Calculated properties

crystal  system  theory  remark  result
β-Si3N4(0001) with 6.0 NH2 and 6.0 NH per nm²  reaction N-InMe(NH2)* + NH3 → N-In(NH2)2* + CH4 (co-reactant's ligand exchange; following N-H* + InMe3 → N-InMe2* + CH4 and then N-InMe2* + NH3 → N-InMe(NH2)* + CH4; the grafted In is bonded to one N and two NH2 of the surface), 1.50 nm² cell  r2SCAN+rVV10  charges from the smooth valence density  net charge on the reacting In atom from Bader analysis of the transition state 1.71 e; net charge on the reacting C atom from Bader analysis of the transition state -0.33 e; net charge on the reacting N atom from Bader analysis of the transition state -1.36 e; net charge on the reacting H atom from Bader analysis of the transition state 0.47 e
bare (110) facet of InP  etch step CH2F2(g) → CH2F (on 1 P) + F (on 1 In) (CH2F2 breaking its C-F bond), A = 1.47 nm² per surface cell  r2SCAN+rVV10  -  Bader atomic charge of the reacting indium atom in the transition-state structure 1.11 e; Bader atomic charge of the reacting phosphorus atom in the transition-state structure -0.83 e; Bader atomic charge of the reacting carbon atom in the transition-state structure 0.86 e; Bader atomic charge of the reacting fluorine atom in the transition-state structure -0.68 e